Calculated properties

ωB97X-D3(BJ) predicts that gaseous BMe3(NMe3)⁺ (doublet, cation of: trimethyl(trimethylamine)boron) has a highest spin population of a single coordinated methyl group from Hirshfeld analysis of 0.69 and a Hirshfeld spin population on the trimethylamine ligand of 0.03.
ωB97X-D3(BJ) predicts that gaseous GaMe3(OH2)⁺ (doublet, cation of: aquatrimethylgallium) has a highest spin population of a single coordinated methyl group from Hirshfeld analysis of 0.76 and a Hirshfeld spin population on the aqua ligand of 0.01.
ωB97X-D3(BJ) predicts that gaseous InMe2(vinyl)⁺ (doublet, cation of: dimethyl(vinyl)indium) has a highest spin population of a single coordinated methyl group from Hirshfeld analysis of 0.78 and a Hirshfeld spin population on the ethenyl ligand of 0.03.
ωB97X-D3(BJ) gives gaseous SiMe2(OMe) (name: methoxodimethylsilicon) a highest spin population of a single coordinated methyl group from Hirshfeld analysis of 0.10 and a Hirshfeld spin density on the methoxy group of 0.10.
ωB97X-D3(BJ) predicts that gaseous SnMe3Ph⁻ (doublet, anion of: trimethyl(phenyl)tin) (remark: the ion is at best metastable) has a highest spin population of a single coordinated methyl group from Hirshfeld analysis of 0.24 and a Hirshfeld spin population on the phenyl ligand of 0.03.
ωB97X-D3(BJ) predicts that gaseous SiMe3(OAc)⁺ (doublet, cation of: (acetato)trimethylsilane) has a highest spin population of a single coordinated methyl group from Hirshfeld analysis of 0.77 and a Hirshfeld spin population on the acetato ligand of 0.03.
ωB97X-D3(BJ) gives gaseous SnMe3(SiH3)⁻ (doublet, anion of: trimethyl(silyl)tin) (remark: the ion is at best metastable) a highest spin population of a single coordinated methyl group from Hirshfeld analysis of 0.18 and a SiH3 group spin population (Hirshfeld) of 0.42.
ωB97X-D3(BJ) predicts that gaseous AlMe3(OMe2)⁺ (doublet, cation of: (dimethyl ether)trimethylaluminium) has a highest spin population of a single coordinated methyl group from Hirshfeld analysis of 0.77 and a Hirshfeld spin population on the dimethyl ether ligand of 0.01.
ωB97X-D3(BJ) predicts that gaseous SnMe3(NC4H8)⁻ (doublet, anion of: trimethyl(pyrrolidino)tin) (remark: the ion is at best metastable) has a highest spin population of a single coordinated methyl group from Hirshfeld analysis of 0.22 and a Hirshfeld spin population on the pyrrolidino ligand of 0.26.
ωB97X-D3(BJ) predicts that gaseous SnMe3(OH)⁺ (doublet, cation of: hydroxotrimethyltin) has a highest spin population of a single coordinated methyl group from Hirshfeld analysis of 0.72 and a Hirshfeld spin density on the hydroxide ligand of 0.07.
ωB97X-D3(BJ) gives gaseous SnMe3(vinyl)⁺ (doublet, cation of: trimethyl(vinyl)tin) a highest spin population of a single coordinated methyl group from Hirshfeld analysis of 0.73 and a Hirshfeld spin population on the ethenyl ligand of 0.07.
ωB97X-D3(BJ) predicts that gaseous SiMe2(OMe)2⁺ (doublet, cation of: dimethoxydimethylsilane) has a highest spin population of a single coordinated methyl group from Hirshfeld analysis of 0.62 and a Hirshfeld spin population per methoxide ligand of 0.1.
ωB97X-D3(BJ) gives gaseous ZnMe2(NCMe)⁺ (doublet, cation of: (acetonitrile)dimethylzinc) a highest spin population of a single coordinated methyl group from Hirshfeld analysis of 0.68 and a Hirshfeld spin population on the acetonitrile ligand of 0.01.
ωB97X-D3(BJ) predicts that gaseous InMe2(NCO)⁺ (doublet, cation of: (isocyanato)dimethylindium) has a highest spin population of a single coordinated methyl group from Hirshfeld analysis of 0.73 and a Hirshfeld spin population on the isocyanato ligand of 0.07.
ωB97X-D3(BJ) predicts that gaseous ZnMe2(thf)⁺ (doublet, cation of: dimethyl(tetrahydrofuran)zinc) has a highest spin population of a single coordinated methyl group from Hirshfeld analysis of 0.66 and a Hirshfeld spin population on the tetrahydrofuran ligand of 0.01.
ωB97X-D3(BJ) predicts that gaseous AlMe2(NCO)⁺ (doublet, cation of: (isocyanato)dimethylaluminium) has a highest spin population of a single coordinated methyl group from Hirshfeld analysis of 0.68 and a Hirshfeld spin population on the isocyanato ligand of 0.03.
ωB97X-D3(BJ) gives gaseous GaMe3(NMe3)⁺ (doublet, cation of: trimethyl(trimethylamine)gallium) a highest spin population of a single coordinated methyl group from Hirshfeld analysis of 0.77 and a Hirshfeld spin population on the trimethylamine ligand of 0.01.
ωB97X-D3(BJ) gives gaseous SnMe3(OCH2CF3)⁻ (doublet, anion of: trimethyl(2,2,2-trifluoroethoxo)tin) (remark: the ion is at best metastable) a highest spin population of a single coordinated methyl group from Hirshfeld analysis of 0.21 and a Hirshfeld spin population on the 2,2,2-trifluoroethoxo ligand of 0.17.
ωB97X-D3(BJ) predicts that gaseous GaMe2(acac)⁺ (doublet, cation of: (acetylacetonato)dimethylgallium) has a highest spin population of a single coordinated methyl group from Hirshfeld analysis of 0.72 and a Hirshfeld spin population on the acetylacetonato ligand of 0.07.
ωB97X-D3(BJ) predicts that gaseous InMe3(SMe2)⁺ (doublet, cation of: (dimethyl sulfide)trimethylindium) has a highest spin population of a single coordinated methyl group from Hirshfeld analysis of 0.80 and a Hirshfeld spin population on the dimethyl sulfide ligand of 0.01.
ωB97X-D3(BJ) gives gaseous Nb(O)Me3⁻ (doublet, anion of: trimethyloxoniobium) a highest spin population of a single coordinated methyl group from Hirshfeld analysis of 0.07.
ωB97X-D3(BJ) gives gaseous GaMe2(OCH2CF3)⁺ (doublet, cation of: dimethyl(2,2,2-trifluoroethoxo)gallium) a highest spin population of a single coordinated methyl group from Hirshfeld analysis of 0.68 and a Hirshfeld spin population on the 2,2,2-trifluoroethoxo ligand of 0.07.
ωB97X-D3(BJ) gives gaseous BMe2(OSiMe3)⁺ (doublet, cation of: dimethyl(trimethylsiloxy)borane) a highest spin population of a single coordinated methyl group from Hirshfeld analysis of 0.40 and a Hirshfeld spin population on the trimethylsiloxo ligand of 0.25.
ωB97X-D3(BJ) predicts that gaseous GeMe3Cl⁺ (doublet, cation of: chlorotrimethylgermane) has a highest spin population of a single coordinated methyl group from Hirshfeld analysis of 0.66 and a Hirshfeld spin density on Cl of 0.08.